Calculated properties

Crystal & Space group & Functional & Result \\
\hline
trigonal SrMgZn2Ge2 & P-3m1, #164 & SCAN & DOS within ~0.2 eV of EF 0.188 states/eV per atom \\
orthorhombic BeZn4S4Se & Imm2, #44 & PET-OMat-S (machine-learned potential) & Hill shear modulus 35.18 GPa; aggregate Young's modulus Y (VRH) 90.38 GPa; Poisson's ratio (Hill) 0.285; longitudinal sound velocity vl (polycrystalline) 5.374 km/s; S-wave velocity of the polycrystalline material 2.949 km/s; θD from elastic constants 362.9 K \\
BaCaLa2Au & P4/mmm & optB88-vdW & B0 40 GPa \\
cubic Sc2RuCo & Fm-3m, #225 & vdW-DF3-opt1 & calculated VBM–CBM gap 0.00 eV \\